Computed values

α-cristobalite SiO2(101) with 4.9 single silanols per nm², Sb atom (in C2H7NSSb; bonded to N and S, and to O of the surface) of the adsorbed product of the step O-Sb(NMe2)2* + H2S → O-Sb(NMe2)(SH)* + HNMe2 (earlier: Sb(NMe2)3 binds at O-H and loses NMe2 as HNMe2), coverage 0.61 per nm² by PBEsol ΔSCF on r²SCAN+rVV10 geometries (remark: not checked against measurements; the product may have lower forms; less sure, as electrons probably drifted into a level that the hole pulls down) → core-level Sb 3d5/2 binding-energy shift (relative to Sb bonded to 3 N in gaseous Sb(NMe2)3) 1.19 eV